Calculated properties

Calculations on the (100) surface of YBiF6 [Fm-3m] (ending in F over YBiF4, from the bulk band edges) with r2SCAN meta-GGA yield an ionization energy of 8.8 eV.

Calculations on GeHfO₄ (001) [#88] (outermost layer 2 O, subsurface HfGe, from the bulk band edges) with HSE06 hybrid DFT yield an ionization energy of 8.8 eV.